## Li9Mg2CoO3 (space group P-3m1)
r2SCAN-L results
remark: doubtful: it includes the strain energy of another functional's geometry
energy of mixing from Li3MgO and Li3CoO in the Pm-3m structure: -30.19 meV/atom